Computed values

| crystal | symmetry | method | volume [Å³ per atom] |
|---|---|---|---|
| trigonal Hg2 Mg1 S3 | P-3m1 | r2SCAN meta-GGA | 20.1 |
| hexagonal Au1 Mn3 W2 | P6_3/mmc | MACE-MPA-0 (machine-learned potential) | 13.9 |